DFT results

TASK run on Li₂ThGeSeS₃ in Pm, #6 finished: harmonic average of the effective mass of holes over crystal directions = 0.492 mₑ
DFT-r2SCAN run on LiYPtSn in F-43m finished: harmonic average of the effective mass of holes over crystal directions = 0.234 mₑ
r2SCAN+rVV10 run on Mg4S2SeTe in I-42m (remark: doubtful) finished: harmonic average of the effective mass of holes over crystal directions = 1.033 mₑ
DFT-r2SCAN run on Na3IF2 in P-3m1 (remark: doubtful) finished: harmonic average of the effective mass of holes over crystal directions = 0.555 mₑ
mBJ run on strontium carbonate in Ama2, #40 (remark: doubtful) finished: harmonic average of the effective mass of holes over crystal directions = 3.617 mₑ
DFT (LDA) run on Ag₄I₃Br in I4̄2m, #121 finished: harmonic average of the effective mass of holes over crystal directions = 0.382 mₑ
DFT-PBEsol run on BeHg₂Te₃ in Cmc2₁, #36 finished: harmonic average of the effective mass of holes over crystal directions = 0.119 mₑ
DFT-PBEsol run on PbMg₂S₂Se in Cmc2₁, #36 finished: harmonic average of the effective mass of holes over crystal directions = 0.894 mₑ
DFT-PBEsol run on Cd2In3GaO8 in R-3m (remark: doubtful) finished: harmonic average of the effective mass of holes over crystal directions = 1.500 mₑ
DFT-r2SCAN run on La5Lu3O12 in Pm finished: harmonic average of the effective mass of holes over crystal directions = 2.459 mₑ, ω_max(Γ) of the simulation cell = 573.9 1/cm
BEEF-vdW run on VNbO₅ in P4/nmm, #129 finished: harmonic average of the effective mass of holes over crystal directions = 3.391 mₑ
DFT-PBEsol run on CsKNa₂Te₂ in P4mm, #99 finished: harmonic average of the effective mass of holes over crystal directions = 0.917 mₑ, Hill shear modulus = 7.88 GPa, isotropic Young's modulus in the Voigt–Reuss–Hill (VRH) scheme = 20.49 GPa, elastic constant C11 = 31.17 GPa, elastic constant C12 = 6.56 GPa
DFT (LDA) run on GeSSe in I2₁2₁2₁, #24 (remark: doubtful: it relaxed to a cell whose proportions differ from the given one's by over 8%) finished: harmonic average of the effective mass of holes over crystal directions = 0.410 mₑ, Hill shear modulus = 14.45 GPa, isotropic Young's modulus in the Voigt–Reuss–Hill (VRH) scheme = 36.19 GPa, VRH Poisson's ratio = 0.252, polycrystalline longitudinal elastic wave velocity vl = 3.186 km/s
DFT-r2SCAN run on LiHfIrPb in F-43m (remark: doubtful) finished: harmonic average of the effective mass of holes over crystal directions = 0.573 mₑ
DFT-HSE06 run on Sr3CaPb2Sn2O12 in P1 (remark: doubtful) finished: harmonic average of the effective mass of holes over crystal directions = 0.960 mₑ
vdW-DF-cx run on zinc orthosilicate in P3̄m1, #164 finished: harmonic average of the effective mass of holes over crystal directions = 1.312 mₑ